Calculated properties

Within rev-vdW-DF2 on r²SCAN+rVV10 geometries, one H2O molecule in amorphous hydrogenated silicon carbide (a-SiC:H) containing 42 at.% hydrogen (Si40C44H60 model) (lowest-energy solute site in one amorphous cell, centred 2.52 Å from the nearest atom of the solute-free host, minimum solute–host separation r(H–H) = 1.72 Å) (remark: not checked against measurements; the glass is a bond-switching model) is found to have a solution energy (from the free gas, negative if bound) of -0.39 eV.
Within r²SCAN+rVV10, one CH4 molecule in low-density amorphous SiO2 (most stable site in a single supercell, center 3.5 Å from the nearest unperturbed host atom, shortest guest–host distance d(H–O) = 2.76 Å) (remark: not checked against measurements; the glass is a bond-switching model) is found to have a solution energy (from the free gas, negative if bound) of -0.30 eV and a zero-point correction to the solution energy of 0.03 eV.
Within RPBE on r²SCAN geometries, a lithium atom occupying an aluminum lattice site (Li_Al) in RuAl (ruthenium aluminide) [Pm-3m] (rich conditions defined by equilibrium with the elemental solids or by vacancy formation energies falling to zero, other intermetallic or compound phases disregarded) (remark: not checked against measurements) is found to have a solution energy (Ru-rich, Li from bulk Li) of 1.12 eV and a solution energy (Al-rich, Li from bulk Li) of 2.39 eV.
Within RPBE on r²SCAN geometries, Na on Si's site in Ti5Si3 [P63/mcm] (rich limits set by the pure elements or spontaneous vacancies, ignoring other compounds) (remark: not checked against measurements) is found to have a solution energy (Ti-rich, Na from bulk Na) of 3.52 eV and a solution energy (Si-rich, Na from bulk Na) of 5.52 eV.
Within PBEsol on r²SCAN geometries, a substitutional nickel impurity (Ni_W) in W (tungsten) [Im-3m] (remark: not checked against measurements) is found to have a solution energy (against bulk Ni) of 1.10 eV.
a single La atom inserted into an amorphous SiCN:H network with 39 at.% H (in charge state +2, EF = (E_VBM + E_CBM)/2, averaged over the most favourable site per cell) was studied in DFT-r2SCAN (remark: not checked against measurements; the glass is a bond-switching model; the glass settled further in some cells), where its solution energy (against bulk La) equals 1.20 eV and its solution energy (against a free La atom) equals -2.73 eV.
Within PBE0-D3(BJ) on r²SCAN+rVV10 geometries, one H2O molecule in a-SiOₓ (x = 1.5, Si44O66 model) (most stable site in a single supercell, center 2.69 Å from the nearest unperturbed host atom, shortest guest–host distance d(H–O) = 1.88 Å) (remark: not checked against measurements; the glass is a bond-switching model) is found to have a solution energy (from the free gas, negative if bound) of -0.59 eV.
Within PBEsol on r²SCAN geometries, interstitial Zn in a-SiOₓ with stoichiometry parameter x = 1.5 (charge 0 e, most stable site in each amorphous cell, cell-averaged) (remark: not checked against measurements; the glass is a bond-switching model) is found to have a solution energy (against bulk Zn) of 1.43 eV and a solution energy (against a free Zn atom) of -0.16 eV.
One H atom captured by the Ti monovacancy in TiB2 (titanium diboride) [P6/mmm] (H neighboring 1 B, incl. Ti vacancy formation, μ_H from H2(g), μ_Ti from pure Ti) was studied in RPBE on rescaled r²SCAN geometries (remark: not checked against measurements), where its solution energy (without zero-point energy) equals 5.40 eV and its solution energy (with zero-point energy from r2SCAN) equals 5.47 eV.
A substitutional cobalt impurity (Co_Ta) in Ta (tantalum metal) [Im-3m] was studied in DFT-r2SCAN (remark: not checked against measurements), where its solution energy (against bulk Co) equals 0.10 eV.
N trapped at a vacancy in Rh [Fm-3m] (N next to 5 Rh, including the vacancy's formation, N taken from N2 gas) was studied in PBEsol on rescaled r²SCAN geometries (remark: not checked against measurements), where its solution energy (without zero-point energy) equals 2.71 eV and its solution energy (with zero-point energy from r2SCAN) equals 2.73 eV.
Within PBE0-D3(BJ) on r²SCAN+rVV10 geometries, one CH4 molecule in a-Si:H with 10 at.% H (H12Si108 model) (most stable site in a single supercell, center 2.86 Å from the nearest unperturbed host atom, shortest guest–host distance d(H–Si) = 2.41 Å) (remark: not checked against measurements; a learned potential made the glass) is found to have a solution energy (from the free gas, negative if bound) of 0.47 eV.
A ruthenium atom occupying a carbon lattice site (Ru_C) in Ti3SiC2 (titanium silicocarbide) [P63/mmc] was studied in RPBE on r²SCAN geometries (remark: not checked against measurements), where its solution energy (against bulk Ru and diamond) equals 5.31 eV.
Within r²SCAN+rVV10 on rescaled r²SCAN geometries, oxygen in an interstitial position (O_i) in AlMo3 [Pm-3n] (energetically most favorable site, gaseous O2 as the O reservoir) (remark: not checked against measurements) is found to have a solution energy (without zero-point energy) of -0.13 eV and a solution energy (with zero-point energy from r2SCAN) of -0.07 eV.
One Xe atom in hydrogenated amorphous carbon (a-C:H) with 36% H (modelled as C96H54) (at one cell's lowest site, centred 2.33 Å from the nearest atom of the undisturbed glass, closest contact Xe to H 2.45 Å) was studied in r²SCAN+rVV10 (remark: not checked against measurements; the glass is a bond-switching model), where its solution energy (from the free gas, negative if bound) equals 1.17 eV and its zero-point correction to the solution energy equals 0.02 eV.
Within PBE0-D3(BJ) on r²SCAN+rVV10 geometries, one Ne atom in organosilicate glass (SiCOH) with one methyl group to three Si (modelled as Si30C10O55H30) (at one cell's lowest site, centred 2.84 Å from the nearest atom of the undisturbed glass, closest contact Ne to H 2.84 Å) (remark: not checked against measurements; the glass is a bond-switching model) is found to have a solution energy (from the free gas, negative if bound) of -0.08 eV.
Pt on N's site in HfN [Fm-3m] (rich limits set by the pure elements or spontaneous vacancies, ignoring other compounds) was studied in RPBE on r²SCAN geometries (remark: not checked against measurements), where its solution energy (Hf-rich, Pt from bulk Pt) equals 2.75 eV and its solution energy (N-rich, Pt from bulk Pt) equals 3.52 eV.
Ni on N's site in Nb2N [P-31m] (the lowest of the inequivalent sites) was studied in DFT-r2SCAN (remark: not checked against measurements), where its solution energy (against bulk Ni and N2) equals 5.35 eV.
Within RPBE on r²SCAN geometries, an Hf atom dissolved interstitially in amorphous Ti42C17N41 (initial guess: largest voids, structure relaxed, mean across sites) (remark: not checked against measurements; a learned potential made the glass) is found to have a solution energy (against bulk Hf) of -1.58 eV.
One He atom in amorphous SiBCN with 8% H (modelled as Si28B24N54C8H10) (at one cell's lowest site, centred 3.03 Å from the nearest atom of the undisturbed glass, closest contact He to H 3.03 Å) was studied in rev-vdW-DF2 on r²SCAN+rVV10 geometries (remark: not checked against measurements; the glass is a bond-switching model), where its solution energy (from the free gas, negative if bound) equals -0.06 eV.
an Rh atom dissolved interstitially in amorphous Ti42C17N41 (initial guess: largest voids, structure relaxed, mean across sites) was studied in RPBE on r²SCAN geometries (remark: not checked against measurements; a learned potential made the glass), where its solution energy (against bulk Rh) equals 0.46 eV.
Within RPBE on rescaled r²SCAN geometries, one B atom captured by the N monovacancy in TaN (tantalum mononitride) [P-6m2] (B coordinated by 6 Ta, vacancy formation energy included, referenced to α-rhombohedral B and elemental N) (remark: not checked against measurements) is found to have a solution energy (without zero-point energy) of 2.17 eV.
H trapped at a vacancy of Ru in RuTi [Pm-3m] (H next to 1 Ru and 4 Ti, including the vacancy's formation, H taken from H2 gas, removed Ru referred to the pure element) was studied in DFT-r2SCAN (remark: not checked against measurements), where its solution energy (without zero-point energy) equals 2.40 eV and its solution energy (with zero-point energy) equals 2.46 eV.
Within optB86b-vdW on r²SCAN geometries, Al on N's site in VN [P-6m2] (rich limits set by the pure elements or spontaneous vacancies, ignoring other compounds) (remark: not checked against measurements; a structure wasn't relaxed in its final electronic state) is found to have a solution energy (V-rich, Al from bulk Al) of 6.70 eV and a solution energy (N-rich, Al from bulk Al) of 9.43 eV.